Simulation summary

According to detailed balance with unit sticking on rev-vdW-DF2, MoO2Cl2 on Mo/N-terminated β-Mo2N(001) (remark: this method missed its lab check on binding energies) has a common logarithm of the desorption rate coefficient k_des in s⁻¹ at 200 °C of -38.1, a common logarithm of the desorption rate coefficient k_des in s⁻¹ at 300 °C of -28.2 and a common logarithm of the desorption rate coefficient k_des in s⁻¹ at 400 °C of -21.3.
At the r²SCAN ΔSCF on r²SCAN+rVV10 geometries level, a Zr atom (in C9H17N2Zr; bonded to 2 N and 5 C, and to O of the surface) of reacted ZrCp(NMe2)3 (split into C9H17N2Zr (on O and Zn) and C2H6N (on Ga)) on bare, unpassivated amorphous InGaZnO4 (coverage 0.86 per nm²) (remark: its lab check passed, but had no case like this; one small patch, and a learned potential made the glass; its calibration, in a metal, may not carry over; other products may be lower; less sure, as electrons probably drifted into a level that the hole pulls down; less sure for a transition metal in a compound) shows a Zr 3d5/2 binding energy (referenced to the vacuum level of the adsorbate-free surface, calibrated to one measured line) of 187.48 eV.